Computed values

Compound & System & Method & Formed Ga-N bond length in the final state (FS) [Å] & Formed C-Ga bond length in the final state (FS) [Å] \\
\hline
adsorbate-free GaAs(110) & reaction Ga(CH3)3(g) → Ga(CH3)2* + CH3* (dissociative adsorption; Ga(CH3)2 goes to the N atom and CH3 to the Ga atom) at two bonded surface atoms (bare Ga and bare N), 1.35 nm² cell & r2SCAN+rVV10 & 1.94 & 1.99 \\